Calculated properties

Within rVV10, CO<sub>2</sub> (space group P4<sub>2</sub>/mnm) is found to have an E − E(Pa-3) of 7.15 meV atom⁻¹.